Calculated properties

Formula, Space group, Case, Method, Remark, Result
Al2ScPd2, C2/m, -, PBEsol, -, electronic DOS in a window of about ±0.2 eV centered on the Fermi energy 0.396 states/eV per atom; G_H 54.97 GPa; aggregate Young's modulus Y (VRH) 142.8 GPa; intraband plasma frequency ω_p (isotropic average) 4.013 eV; ρ_0λ averaged over transport directions 16.40 10⁻¹⁶ Ω m²; Poisson's ratio ν_H in the Hill approximation 0.298
Al3CuLa2, #8, -, PBEsol, -, electronic DOS in a window of about ±0.2 eV centered on the Fermi energy 0.482 states/eV per atom; G_H 39.90 GPa; aggregate Young's modulus Y (VRH) 98.00 GPa; intraband plasma frequency ω_p (isotropic average) 2.162 eV; ρ_0λ averaged over transport directions 37.02 10⁻¹⁶ Ω m²; Poisson's ratio ν_H in the Hill approximation 0.228
LaIrRh, Imma, -, LDA, -, electronic DOS in a window of about ±0.2 eV centered on the Fermi energy 0.520 states/eV per atom
SnAl2In, #225, on the lattice of InGa2Sn, r2SCAN, doubtful, electronic DOS in a window of about ±0.2 eV centered on the Fermi energy 0.430 states/eV per atom; average electron speed at the Fermi level 12.77 10⁵ m/s